Computed values

Calculations on a (110)-oriented B11 AgZr surface (film thickness 7.3 Å) with DFT (LDA) yield a vacuum work function of 4.38 eV.